Calculated properties

Task: estimate the r2SCAN+U result for Al2BMoO6 in Pnma.
Answer: net spin moment 0.0 μB/atom

Task: estimate the DFT-r2SCAN result for CuGaO3 in R3c.
Answer: net spin moment 0.0 μB/atom